First-principles data

LiAg3 [P63/mmc], (0001) surface, 11.7 Å film by GGA-PBEsol → E_vac − E_F 4.2 eV